Computed values

| Compound | Space group | Case | Theory | Remark | Workfunction [eV] | observed |
|---|---|---|---|---|---|---|
| fcc Ni | - | (001) face, film 5.2 angstroms in thickness | LDA | - | 5.06 | work function = 5.22 eV ((001) face) |
| CaBGeP | - | (100) film, about 8 Å thick (on the ordered crystal's own axes), with Pb for the outermost Ge | GGA-PBEsol | - | 3.65 | - |
| α-Ga | - | (010) face, film 3.9 angstroms in thickness | r²SCAN | - | 4.18 | Ga (A11, Cmce): work function = 4.16 eV (photoelectric) |
| TaTe4 | P4/mcc, No. 124 | (110) face, film 13.8 angstroms in thickness | LDA | - | 4.07 | - |
| Ta3Ge5Si | C2, No. 5 | (001) face, film 6.7 angstroms in thickness | r²SCAN | - | 4.33 | - |
| NbSb2 | C2/m | (010) surface, 3.6 Å film | WC | - | 4.50 | - |
| Au4Cu | C2/m | (001) surface, 17.5 Å film | GGA-PBE | - | 4.99 | - |
| Cs | - | slab model of the (110) surface, ca. 8 Å thick, outermost cesium exchanged for barium | GGA-PBEsol | - | 2.46 | - |
| TiSi | - | (010) film, about 10 Å thick | LDA | - | 3.93 | - |
| Co | - | slab model of the (110) surface, ca. 9 Å thick, outermost cobalt exchanged for palladium | GGA-PBE | - | 4.67 | - |
| Ni2Cu3 | Immm | (001) surface, 6.3 Å film | GGA-PBEsol | - | 4.12 | - |
| TaMo | - | (010) film, about 9 Å thick ({110} on the underlying cubic axes), with W for the outermost Ta | GGA-PBEsol | - | 4.72 | - |
| WNbS2Te2 | Cm, No. 8 | freestanding sheet, N = 2 layers | r2SCAN+rVV10 | doubtful | 4.95 | - |
| SnAuCu | I4/mmm, No. 139 | (001) face, film 6.4 angstroms in thickness | GGA-PBEsol | - | 4.48 | - |
| AlGaMnCr3 | P4mm, No. 99 | (110) face, film 6.1 angstroms in thickness | GGA-PBEsol | doubtful | 4.87 | - |
| LaSn2 | Cmmm | (100) surface, 6.8 Å film | GGA-PBEsol | - | 3.73 | - |
| L11 CuPt | R-3m, No. 166 | (11-20) face, film 5.5 angstroms in thickness | LDA | - | 5.37 | - |
| potarite (HgPd) | - | (110) face, film 12.7 angstroms in thickness | LDA | - | 4.87 | - |
| ZnCrTe2 | R-3m, No. 166 | (11-20) face, film 7.9 angstroms in thickness | GGA-PBEsol | not the ground state | 4.28 | - |
| Pb3Mg | P-6m2, No. 187 | (11-20) face, film 7.0 angstroms in thickness | optB88-vdW | - | 3.52 | - |
| AlScAs2 | R-3m, No. 166 | (11-20) face, film 5.7 angstroms in thickness | GGA-PBE | - | 4.12 | - |
| Hf3CN2 | I4/mmm, No. 139 | (110) face, film 9.2 angstroms in thickness | rev-vdW-DF2 | - | 2.89 | - |
| Sc2InN3 | P-3m1 | (10-10) surface, 5.6 Å film | SCAN | - | 2.89 | - |
| WSi2 | - | slab model of the (0001) surface, ca. 9 Å thick, outermost silicon exchanged for copper | GGA-PBE | - | 4.86 | - |